AlBN2 (Pc), (010) surface, 5.6 Å film / HISS / CBM depth below vacuum 1.7 eV
WSTe, isolated sheet / PBEsol / CBM depth below vacuum 3.7 eV
MgGeO<sub>3</sub>, (110) slab, ~8 Å thick / HISS / CBM depth below vacuum 3.5 eV
CsScCdBr<sub>6</sub>(11-20) surface (P312), 10.5 Å thick / HSE06 / CBM depth below vacuum 3.4 eV
fluorite-type RaF<sub>2</sub>(111) surface, 11.0 Å thick / HSE06 / CBM depth below vacuum 1.0 eV
TlGeI<sub>3</sub>(010) surface (Pnma), 6.5 Å thick / sX-LDA / CBM depth below vacuum 4.0 eV
Pb<sub>3</sub>Sn<sub>2</sub>SeTe<sub>4</sub>(110) surface (I4/mmm), 12.6 Å thick / PBEsol / CBM depth below vacuum 3.8 eV
Hf<sub>2</sub>PtSe<sub>4</sub>Te<sub>2</sub>, neutral vacant Te site (Va<sub>Te</sub>) (next to 3 Hf) in a sheet, 27-site supercell / r²SCAN (remark: doubtful) / CBM depth below vacuum 4.8 eV
Y4N2S2Se (C2/m), (010) surface, 3.8 Å film / HSE06 / CBM depth below vacuum 2.9 eV
RbScS<sub>2</sub>(11-20) surface (R-3m), 9.5 Å thick / r²SCAN / CBM depth below vacuum 2.4 eV
SrThBr<sub>6</sub> (Pmma), isolated sheet, 1L nanosheet / rev-vdW-DF2 / CBM depth below vacuum 4.3 eV
HfSnS<sub>4</sub> (Pmc2<sub>1</sub>), isolated sheet, 3L / HSE06+D3 / CBM depth below vacuum 6.0 eV
Fr<sub>2</sub>TaOCl<sub>5</sub>(100) surface (I4mm), 3.5 Å thick / HISS / CBM depth below vacuum 3.0 eV
Na<sub>2</sub>Fe<sub>2</sub>OSe<sub>2</sub>(100) surface (I4/mmm), 8.0 Å thick / HSE12s (remark: doubtful) / CBM depth below vacuum 2.6 eV
ordered Hf<sub>0.5</sub>Ti<sub>0.5</sub>S<sub>0.5</sub>Se<sub>1.5</sub>, isolated sheet / r2SCAN+D3(BJ)-ATM / CBM depth below vacuum 5.4 eV
Fr<sub>2</sub>PdBr<sub>6</sub>(111) surface (Fm-3m), 12.4 Å thick / r2SCAN+D3(BJ)+SOC / CBM depth below vacuum 5.0 eV
Ba<sub>2</sub>TlPCl<sub>2</sub>(11-20) surface (P-6m2), 6.7 Å thick / PBE0@PBE / CBM depth below vacuum 1.9 eV
Cu<sub>2</sub>O(101) surface (P4<sub>3</sub>2<sub>1</sub>2), 10.5 Å thick / BEEF-vdW (remark: doubtful: the cells may differ in a second way, such as a distortion that only some of them made, so their differences needn't come from the stated change) / CBM depth below vacuum 5.0 eV [measured: Cu2O (cuprite, Pn-3m): electron affinity = 3.1 eV (300 K, approximate)]
PbSe(10-10) surface (P6<sub>3</sub>/mmc), 14.6 Å thick / HSE12+SOC / CBM depth below vacuum 4.3 eV [measured: PbSe (Fm-3m): electron affinity = 4.2 eV]
ordered Cd<sub>0.4</sub>Zn<sub>0.6</sub>S<sub>0.4</sub>Se<sub>0.6</sub>(100) surface (Imm2), 8.0 Å thick / r²SCAN / CBM depth below vacuum 3.9 eV
BiAsS<sub>3</sub>(010) surface (Pnma), 7.5 Å thick / HSE06 / CBM depth below vacuum 3.8 eV
ordered Cs<sub>0.5</sub>Li<sub>0.5</sub>CuBr<sub>2</sub>(001) surface (I222), 13.5 Å thick / HSE06 / CBM depth below vacuum 2.5 eV
ordered Mg<sub>0.25</sub>Zn<sub>0.75</sub>O, (100) slab, ~11 Å thick / r²SCAN / CBM depth below vacuum 3.2 eV
LuSeO<sub>3</sub>F(010) surface (P2<sub>1</sub>/m), 13.8 Å thick / r2SCAN+rVV10 (remark: doubtful: the cells may differ in a second way, such as a distortion that only some of them made, so their differences needn't come from the stated change) / CBM depth below vacuum 2.6 eV
WMo<sub>2</sub>SSe<sub>5</sub> (Cm), isolated sheet, 2L / HSE06+D3 (remark: doubtful) / CBM depth below vacuum 4.0 eV
LaBiO<sub>2</sub>Se(010) surface (P2<sub>1</sub>/m), 4.1 Å thick / mTASK / CBM depth below vacuum 0.8 eV
BaPo(110) surface (Fm-3m), 12.5 Å thick / PBEsol / CBM depth below vacuum 2.7 eV
ordered In<sub>0.2</sub>Ga<sub>0.2</sub>Al<sub>0.6</sub>Sb(010) surface (Imm2), 6.6 Å thick / HSEsol / CBM depth below vacuum 4.7 eV
BaOsF<sub>6</sub>(11-20) surface (R-3), 11.2 Å thick / HSE06 / CBM depth below vacuum 4.8 eV
ScBi<sub>2</sub>SbTe<sub>6</sub> (Pm), isolated sheet, 1L nanosheet / r2SCAN+D3(BJ) (remark: doubtful) / CBM depth below vacuum 4.4 eV
SrTeO4 (C2/c), (001) surface, 4.1 Å film / N12 / CBM depth below vacuum 3.8 eV
NaGeBiTe<sub>3</sub>(11-20) surface (P3m1), 6.5 Å thick / r²SCAN / CBM depth below vacuum 4.1 eV